Computed values

compound, system, theory, remark, result
amorphous In-Ga-Zn-O (In:Ga:Zn = 3:1:2), "In atom (bonded to 5 O at 2.05 to 2.45 Å), quenched structure 7, no defects", DFT-r2SCAN, "such values missed their lab check, which had only other elements; a learned potential made the glass", ¹¹⁵In NQCC (C_Q) -319 MHz; quadrupolar asymmetry parameter ηQ 0.75
gas-phase ion-pair formation e⁻ + Zr(SiMe3)Cl3 → Zr(SiMe3)Cl2⁺ (rearranged) + Cl⁻ + e⁻, -, ωB97M-V//ωB97X-D3(BJ), not checked against measurements, minimum energy thermochemically required for the reaction at 0 K 7.82 eV